Simulation summary

GaAlN2 (P3m1) (P3m1 order with 33% unlike pairs) was studied in PW91 (remark: doubtful: it includes the strain energy of another functional's geometry), where its energy difference ΔE with respect to the P3m1 arrangement having 17% dissimilar-atom pairs equals 0.792 meV atom⁻¹.
Within WC, ordered Mg0.5Zn0.5O (#156) (P3m1 ordering, 33% unlike pairs) (remark: doubtful: it includes the strain energy of another functional's geometry) is found to have an energy difference ΔE with respect to the P3m1 arrangement having 17% dissimilar-atom pairs of -3.702 meV atom⁻¹.